Calculated properties

Formula  Symmetry  System  Method  Remark  Result
cubic Sc2O3  Ia-3  interstitial Ge, in the lowest form on its migration path  r2SCAN  not checked against measurements  min eig(Pij), elastic dipole tensor, q = +4, EF − E_VBM = 0 (positive for expansion) 13.3 eV; intermediate principal value of the elastic dipole tensor (positive = expansive) for charge state +4, Fermi level at the VBM 13.3 eV; most positive principal value of the elastic dipole tensor for charge state +4, Fermi level pinned at the VBM (positive for an expansive defect) 16.3 eV
BCl3 on mono-Br-terminated Si(100)-(2×1), both dimer atoms carrying one Br each  -  not dissociated, surface concentration 0.85E14 cm-2  r2SCAN+rVV10  -  Bader charge on the adsorbate (net, positive for electron loss) -0.01 e; change in vacuum level on adsorption 0.05 eV